Simulation summary

## clean AlN(101̄0), Cl atom (in Cl3Si; bonded to Si; Cl-Si 2.02 Å; one of 2 alike) of the adsorbed product of the step Si2Cl6 → SiCl3* + SiCl3* (SiCl3 = trichlorosilyl), coverage 1.08 × 10¹⁴ cm⁻²
r2SCAN on r2SCAN+rVV10 geometries results
remark: the product may have lower forms
net Bader charge of the chlorine atom in the ground state: -0.73 e
Q_Bader of Cl (final state, incl. core-hole charge): 0.01 e
Bader electron gain ΔN of the adsorbate in response to core ionization (overestimates the transferred charge): 0.18
spread of the Cl 2p3/2 initial-state shifts across like atoms (highest minus lowest): 0.11 eV

## rutile SnO₂ (P4₂/mnm), Mn incorporated on the Sn sublattice, neutral charge state, spin moment 3 μB, defect density 1×10²⁰ cm⁻³
PBEsol (partly with r2SCAN force constants) + T-matrix and Boltzmann transport results
remark: the same calculation in r2SCAN missed its lab check; leaves out scattering by the defect's spin or reorientation
average phonon-defect scattering rate at 1.5 THz due to the mass difference only: 0.26 ns⁻¹
average phonon-defect scattering rate at 2 THz due to the mass difference only: 0.91 ns⁻¹
average phonon-defect scattering rate at 3 THz due to the mass difference only: 7.0 ns⁻¹
average phonon-defect scattering rate at 4 THz due to the mass difference only: 28 ns⁻¹
average phonon-defect scattering rate at 6 THz due to the mass difference only: 31 ns⁻¹
average phonon-defect scattering rate at 8 THz due to the mass difference only: 56 ns⁻¹

## Si₂H₆* → SiH₃SiH₂* + H* on I-precovered, Si-terminated TaSi₂(101̄2) (6.5 I/nm²), A = 1.53 nm²
harmonic transition-state theory on r2SCAN+rVV10//rev-vdW-DF2 results
remark: the same calculation in rev-vdW-DF2 missed its lab check on clean surfaces' barriers; the surface itself rearranges; an adsorbed state may be short-lived; the layer rearranges into a higher form than its reference, and a lower one may exist; the search may have missed a lower arrangement of the layer
log10 of the rate constant of the forward reaction in s⁻¹ at 200 °C: -2.8
log10 of the rate constant of the forward reaction in s⁻¹ at 300 °C: -0.5
log10 of the rate constant of the forward reaction in s⁻¹ at 400 °C: 1.1
log₁₀(k_−1/s⁻¹), reverse step, per site with θ = 1 for each reacting adsorbate, T = 300 °C: 9.5

## initially clean (100) surface of ZrN after 4.8 N per nm² have each been replaced by 2 O, cell area 0.84 nm²
r2SCAN+rVV10 results
remark: a rebuilt layer, which a real surface needn't reach; from a provisional projection
mean ICOHP of the intact Zr–N back bonds before modification, for surface Zr bonded to 1 O of the added atoms: -3.27 eV
average Zr-N back-bond ICOHP after surface modification (unbroken bonds, surface Zr with 1 added O): -3.45 eV

## CCHCHC on O/Rh(211) at an O precoverage of 5.6 atoms/nm², A = 1.07 nm²
optB88-vdW//rev-vdW-DF2 results
remark: the same calculation in rev-vdW-DF2 missed its lab check on clean surfaces; the layer rearranges into a higher form than its reference, and a lower one may exist; the search may have missed a lower arrangement of the layer
formation energy w.r.t. CH₄(g) + H₂(g): 4.65 eV
ΔΔE_ads vs. clean surface (positive = weaker binding): 0.75 eV

## zincblende AlAs (F4̄3m), O-Si pair (O_As–Si_Al), charge 0, atom: Al with 1 O at 1.89 Å and 3 As at 2.46 to 2.52 Å, 1.9 Å from the defect
DFT-r2SCAN results
net Bader charge on Al in the ground state: 2.10 e
Δq_Bader(Al) relative to the pristine bulk: 0.11 e

## magnesium fluoride MgF₂ (P4₂/mnm), rutile type, tensile loading in the [001] direction, transverse and shear stresses relaxed
RPBE results
σ_true (tension, ε = 15%): 14.5 GPa
σ_true (tension, ε = 17.5%): 15.6 GPa

## gaseous Ta(NtBu)F3, name: (tert-butylimido)trifluorotantalum
G0W0@ωB97X-D3(BJ)//ωB97X-D3(BJ) results
remark: not checked against measurements
binding energy of the occupied level numbered 1 from the HOMO, degenerate sets counted once: 10.0 eV
binding energy of the occupied level numbered 2 from the HOMO, degenerate sets counted once: 12.5 eV
binding energy of the occupied level numbered 3 from the HOMO, degenerate sets counted once: 12.9 eV
binding energy of the occupied level numbered 4 from the HOMO, degenerate sets counted once: 13.4 eV
binding energy of the occupied level numbered 5 from the HOMO, degenerate sets counted once: 14.1 eV
binding energy of the occupied level numbered 6 from the HOMO, degenerate sets counted once: 15.1 eV

## AlH3(N(CH3)3) adsorbed on Al/Ni-terminated NiAl(110) precovered with 3.0 (EtCp) per nm², A = 1.64 nm²
rev-vdW-DF2 results
shortest interfacial Al–Ni bond, adsorbate Al to surface Ni: 2.42 Å
shortest bond from adsorbate Al to surface Al: 2.86 Å
shortest interfacial H–Ni bond, adsorbate H to surface Ni: 1.56 Å
intramolecular Al–N bond length of the adsorbed species: 2.13 Å
d_max(C-N) within the adsorbate: 1.49 Å
d_max(Al-H) within the adsorbate: 1.83 Å

## bare Ni(111) slab, Cl atom (in Cl4Mo; bonded to Mo, and to 2 Ni of the surface; one of 2 alike) of the adsorbed product of the step MoCl5 → MoCl4* + Cl*, coverage 1.20 × 10¹⁴ cm⁻²
r2SCAN on r2SCAN+rVV10 geometries results
remark: the product may have lower forms
net Bader charge of the chlorine atom in the ground state: -0.56 e
Q_Bader of Cl (final state, incl. core-hole charge): -0.04 e
Bader electron gain ΔN of the adsorbate in response to core ionization (overestimates the transferred charge): 0.67

## La,H-codoped t-ZrO₂ (P42/nmc) with 3.12% La on the cation sublattice and 1.56% H on the anion sublattice, zero pressure, one Zr₃₁LaO₆₃H SQS
r2SCAN+rVV10 results
cell volume per cation: 33.93 Å^3

## C_O-H complex near the a-SiO₂/a-InGaZnO₄ interface, at a depth of 6.7 Å in amorphous InGaZnO₄ from interface 2
DFT-HSE06 results
remark: one site in one model; includes a wider rearrangement of the stack; an unsure charge correction; its depth differs with its charge; the passivant doesn't stay bonded at the defect; a nearby site is lower; a lower state of another sort isn't counted; not checked against measurements
reaction energy of passivation with H₂ as the atomic reservoir, EF at midgap of amorphous InGaZnO₄ (negative if exothermic): -1.71 eV

## gaseous Cu(NHMe), name: (methylamido)copper
G0W0@ωB97X-D3(BJ)//ωB97X-D3(BJ) results
remark: not checked against measurements
binding energy of the occupied level numbered 1 from the HOMO, degenerate sets counted once: 7.6 eV
binding energy of the occupied level numbered 2 from the HOMO, degenerate sets counted once: 9.0 eV
binding energy of the occupied level numbered 3 from the HOMO, degenerate sets counted once: 10.2 eV
binding energy of the occupied level numbered 4 from the HOMO, degenerate sets counted once: 10.5 eV
binding energy of the occupied level numbered 5 from the HOMO, degenerate sets counted once: 11.5 eV
binding energy of the occupied level numbered 6 from the HOMO, degenerate sets counted once: 13.3 eV

## amorphous In-Ga-Zn oxide (In:Ga:Zn = 5:1:3), O atom (bonded to 4 In at 2.18 to 2.30 Å), defect-free, quenched sample 5
HSE06 on r2SCAN geometries results
remark: such values missed their lab check; a learned potential made the glass
¹⁷O quadrupole coupling constant (C_Q): 1.37 MHz

## SiH₃ on Br/Mo(321) at an Br precoverage of 6.3 atoms/nm², A = 1.11 nm²
optB88-vdW//rev-vdW-DF2 results
remark: the same calculation in rev-vdW-DF2 missed its lab check on clean surfaces; the layer rearranges into a higher form than its reference, and a lower one may exist
formation energy w.r.t. SiH₄(g) + H₂(g): -1.37 eV
ΔΔE_ads vs. clean surface (positive = weaker binding): 0.87 eV

## bare HfO₂(1̄11) (monoclinic), reaction H2O → OH* + H* (dissociative adsorption), simulation cell of area 1.31 nm²
HSE06-D3(BJ)//r2SCAN+rVV10 results
computed thin-slab Eg including surface states prior to reaction: 5.62 eV
highest occupied level of the slab relative to the vacuum level before the reaction: -7.55 eV
lowest unoccupied energy level of the starting slab with respect to vacuum: -1.94 eV
computed energy gap of the thin slab including surface states at the reaction's saddle point: 5.62 eV
computed energy gap of the thin slab including surface states with the products bound to the surface: 5.65 eV